Calculated properties

[PBE] cubic PbHfMoO6 (space group F-43m), at the lattice parameters of BaHfMoO6: mean NN distance = 2.057 angstrom, average Pb-site bond length (12 nearest neighbors) = 2.853 angstrom
[PBEsol] hexagonal Ni6As2P (space group P-6), +2.25% biaxial (0001) strain at constant perpendicular cell length: mean NN distance = 2.298 angstrom, shortest bond length from Ni to its first coordination sphere = 2.233 angstrom, maximum distance from Ni to its first-shell neighbors = 2.930 angstrom
[PBE] MoO2 (space group P42/mnm), on the lattice of MnO2: mean NN distance = 1.843 angstrom, average Mo-site bond length (6 nearest neighbors) = 1.903 angstrom
[rev-vdW-DF2] monoclinic ordered GeS0.25Se0.75 (space group Pm), +1% strain along the [010] axis, no transverse cell relaxation: mean NN distance = 2.540 angstrom, shortest bond length from S to its first coordination sphere = 2.429 angstrom, maximum distance from S to its first-shell neighbors = 2.516 angstrom
[PBEsol] Zr2NiAuIn (space group Cmmm), +2.4% shear strain between [001] and [010]: mean NN distance = 2.660 angstrom, shortest bond length from In to its first coordination sphere = 2.866 angstrom, maximum distance from In to its first-shell neighbors = 3.375 angstrom
[PBEsol] monoclinic ordered Ge0.125Si0.875 (space group Pm), [010], [100] shear strain component = +1.5%: mean NN distance = 2.351 angstrom, shortest bond length from Si to its first coordination sphere = 2.339 angstrom, maximum distance from Si to its first-shell neighbors = 2.406 angstrom
[PBEsol] orthorhombic GaAlNP (space group Pmm2), +2% biaxial (001) strain at constant perpendicular cell length: mean NN distance = 2.092 angstrom, shortest bond length from Ga to its first coordination sphere = 2.097 angstrom, maximum distance from Ga to its first-shell neighbors = 2.295 angstrom
[r2SCAN] monoclinic LaBi3O8 (space group Cm), +4.5% biaxial (100) strain at constant perpendicular cell length: mean NN distance = 2.145 angstrom, shortest bond length from La to its first coordination sphere = 2.376 angstrom, maximum distance from La to its first-shell neighbors = 2.781 angstrom